Simulation summary

Ge2Te3 (P-31m)
functional: HSEsol
mass density: 6.16 g/cm³
energy above the convex hull of competing phases: 29 meV/atom